DFT results

With r²SCAN ΔSCF on r²SCAN+rVV10 geometries, we obtain for a surface In atom (bonded to 4 O, and to O of the adsorbate; 1.1 Å below the adsorbate-free surface's top heavy atom) beside reacted HCOOH (split into CHO2 (on In and Zn) and H (on O)) on bare amorphous InGaZnO4 (coverage 0.86 per nm²) (remark: its lab check passed, but had no case like this; one small patch, and a learned potential made the glass; its calibration, in a metal, may not carry over; other products may be lower) a core-level In 3d5/2 binding energy (from the vacuum level of the adsorbate-free surface, calibrated to one measured line) of 450.84 eV.

With scalar-relativistic PBE0, we obtain for a two-atom system of uncharged Ge and Cs in free space (lowest state identified, atoms colliding head-on, vs. initial relative kinetic energy) (remark: not checked against measurements) a distance of closest approach (at 1000 eV) of 0.666 Å and a distance of closest approach (at 3000 eV) of 0.4704 Å.

Calculations on [MoO2F3(H2O)]− in water (distorted coordination octahedron, total spin 0) with B3LYP-D4/C-PCM with no outer waters yield a shortest bond length from Mo to F of 1.930 Å, a longest bond length from Mo to F of 1.995 Å, a shortest bond length from Mo to oxo of 1.699 Å, a longest bond length from Mo to oxo of 1.713 Å and a bond length from Mo to water of 2.424 Å.

With r²SCAN+rVV10, we obtain for t-BaTiO3(001) (space group P4mm) between Rh-terminated RhAl(001) electrodes in short circuit (16 cation planes thick, ending in TiO2 below and BaO above, CsCl-type RhAl strained to fit the film, abrupt single-domain model, polarized toward the top interface, at the interface that the polarization points toward) (remark: not checked against measurements; the electrode is strained by up to 5.7%) an areal density of contacts from the film's Ba to the electrode's Rh of 31.8 per nm², a shortest length of contacts from the film's Ba to the electrode's Rh of 3.05 Å and a mean length of contacts from the film's Ba to the electrode's Rh of 3.89 Å.

With HSE06 on r²SCAN geometries, we obtain for an In atom (neighbours O at 2.11, 2.17, 2.17, 2.18, 2.29 and 2.32 Å; nearest metal Zn at 3.25 Å; 5.1 Å from the defect) at an O vacancy (charge +1; the missing O was bonded to 3 In and 1 Zn; nearest metals In at 1.9 Å, In at 2.1 Å, In at 2.7 Å, Zn at 2.7 Å and In at 3.6 Å) in amorphous multicomponent oxide with In, Ga and Zn cations in a mole ratio of 5:1:3 (remark: a learned potential made the glass; it may ionize in a larger cell; this form is never the stable one in HSE06) a net s spin on the atom (in its PAW sphere) of 0.003 electrons, a net p spin on the atom (in its PAW sphere) of 0.001 electrons and a net d spin on the atom (in its PAW sphere) of 0.001 electrons.

With r²SCAN+rVV10, we obtain for the reaction CH3* + H* → CH4(g) (recombinative desorption) at two neighbouring atoms of a step's edge (Si-CH3 and Si-H) on 4H-SiC(000-1) with single-bilayer steps and hydrogen passivation everywhere but the reaction site (A = 2.62 nm² per surface cell) (remark: not checked against measurements; a state with two lone dangling bonds may have a lower, spin-polarized form; a structure isn't fully relaxed; its electronic state is in doubt) a reaction energy (to the separated products) of 2.75 eV, a reaction energy (to the adsorbed products, before desorption) of 2.60 eV and a desorption energy of the gaseous product of 0.15 eV.

With rev-vdW-DF2, we obtain for the band of the symmetric Si-Cl stretch of Cl bonded to Si (mixed with the Si-Si stretch of SiH bonded to two Cl and Si; one mode per cell) at the reacting site after the step SiH2Cl2(g) → SiHCl2* + H* (at the two atoms of one dimer (bare Si and bare Si)) on clean Si0.5Ge0.5(001)-2×1 (in-plane cell area of 2.5 nm²) (remark: not checked against measurements; the product may have lower forms) an infrared intensity (per cell, field normal to the surface) of 18 km/mol.

Calculations on the gas-phase dissociative electron attachment e⁻ + SiCl4(NHMe2) → SiCl3(NHMe2)⁻ (as loosely held pieces) + Cl with B2GP-PLYP-D3(BJ)//ωB97X-D3(BJ) (remark: not checked against measurements) yield a thermochemical threshold energy at 0 K of 1.48 eV.

Calculations on cubic zinc-blende Al0.75Sc0.25N with 33.3% of the cations substituted by Ga (zero pressure, one Al20Ga16Sc12N48 SQS) with PBEsol yield a lattice constant a of 4.534 Å.

With LAK on r²SCAN geometries, we obtain for an O atom (bonded to 1 In and 3 Zn at 2.00 to 2.08 Å) in amorphous multicomponent oxide with In, Ga and Zn cations in a mole ratio of 1:1:2 (no defects, quench #4) (remark: such values missed their lab check; a learned potential made the glass) a quadrupole coupling C_Q of ¹⁷O of -0.95 MHz.

Calculations on the reaction Ba(OH)2⁺(g) → Ba(OH)(g) + OH⁺(g) with ωB97M-V//ωB97X-D3(BJ) (remark: not checked against measurements) yield a dissociation energy at 0 K of 9.46 eV.

With r2SCAN, we obtain for the B(i) defect in diamond-cubic Ge a Bader charge of the B atom (defect charge 0) of -0.49 e and a Bader charge of the B atom (defect charge -1) of -0.51 e.

Calculations on the reaction Si-O + HF → Si-F + H-O of one molecule with one Si-O bond in amorphous Al2SiO5 (at one 1.58 Å bond picked for a low transition state, with the attacked Si bonded to 4 O, and the leaving O to 1 Si and 1 Al at an angle of 142° to the bond) with r²SCAN+rVV10 (remark: barely checked against measurements; a learned potential made the glass; other bonds change too; probably about 0.2 eV too low, to judge by coupled cluster on molecules; the search is unsure in glasses with a metal; the highest of 4 saddles; the H passes by way of another atom; the attacked bond doesn't fully break) yield a transition-state energy (relative to the free gas and the empty glass) of -0.17 eV and an activation barrier (from the molecule's lowest state beside the bond) of 0.60 eV.

With ωB97X-D3(BJ), we obtain for gaseous SiHClI2⁻ (doublet, anion of: chlorodiiodosilane) a zero-point energy of 0.304 eV, a lowest harmonic wavenumber of 62 cm-1 and a highest harmonic wavenumber of 2180 cm-1.

Calculations on the gas-phase ion-pair formation e⁻ + SiH2Et2 → SiHEt2⁺ + H⁻ + e⁻ with PBE0-D3(BJ)//ωB97X-D3(BJ) (remark: not checked against measurements) yield a thermochemical threshold energy at 0 K of 9.69 eV.

Calculations on the C(As) defect in zinc-blende GaAs in F-43m, cubic (defect charge of -1) with PBEsol yield a distance from C to Ga (the 4 nearest Ga) of 2.06 Å and a stretching force constant between C and Ga (the 4 nearest Ga) of 6.7 eV/Å².

Calculations on the aqueous cleavage of the Si-N bond of SiF2-NH in the ring SiF2NH(SiH2NH)2 (a cluster model of silicon nitride) by F⁻ (1 M etchant, 3 more waters treated explicitly, associative channel) with LC-ωPBE-D3(BJ)/SMD//B3LYP-D4 (remark: this method missed its lab check) yield a Gibbs energy of the third intermediate relative to the separated reactants (adduct, 25 °C) of 7.6 kJ/mol, a Gibbs energy of the fourth transition state relative to the separated reactants (Si-N breaks, 25 °C) of 14.9 kJ/mol and a Gibbs energy of the product complex relative to the separated reactants (25 °C) of -33.4 kJ/mol.

Calculations on the gas-phase dissociative electron attachment e⁻ + ZrCpH → ZrCp⁻ + H with ωB97M-V//ωB97X-D3(BJ) (remark: not checked against measurements; spin-contaminated) yield a thermochemical threshold energy at 0 K of 2.61 eV.

Calculations on the reactant complex of the gas-phase silylation NiCl2 + Si2H6 → Ni(SiH3)Cl + SiH3Cl (triplet) with ωB97M-V//ωB97X-D3(BJ) (remark: not checked against measurements) yield an enthalpy at 298 K relative to the separated reactants of -35.8 kJ/mol.

Calculations on an isolated pair of neutral Lu and Au atoms (lowest electronic state found, spin-unrestricted) with scalar-relativistic PBE0 (remark: unlike r2SCAN's) yield a net number of unpaired spins (0.45 Å apart) of 0.00 and a net number of unpaired spins (0.6 Å apart) of 2.

Calculations on one K atom on free-standing monolayer 1H-MoS2 with a 21.8° tilt boundary of pentagons and heptagons, with S-S bonds with rev-vdW-DF2 on r²SCAN+rVV10 geometries (remark: not checked against measurements; assumes that the spin changes freely) yield a barrier to pass through the sheet from where it lands of 6.53 eV.

Calculations on NH* on Ni-terminated δ-Ni2Si(100) (b < a < c) (in-plane cell area 1.05 nm²) with r²SCAN+rVV10//rev-vdW-DF2 (remark: not checked against measurements) yield a mean formation energy per adsorbate (1.0 per nm², against NH3(g) and H2(g)) of 0.07 eV, a mean formation energy per adsorbate (3.8 per nm², against NH3(g) and H2(g)) of 0.14 eV, a mean formation energy per adsorbate (5.7 per nm², against NH3(g) and H2(g)) of 0.15 eV and a mean formation energy per adsorbate (7.6 per nm², against NH3(g) and H2(g)) of 0.23 eV.

With r²SCAN+rVV10 on rev-vdW-DF2 geometries, we obtain for an ordered monolayer of the thiol C8H18S (R-SH → RS* + ½ H2, R = octyl) on clean Ag(111) (4.63 × 10¹⁴ molecules/cm², 1 per cell) (remark: not checked against measurements) a work function of the uncoated surface of 4.53 eV.

With ωB97M-V//ωB97X-D3(BJ), we obtain for the gas-phase dissociation V(NEtMe) → V + NEtMe (remark: not checked against measurements; a ground state's spin is unsure) a bond dissociation energy at 0 K of 2.75 eV.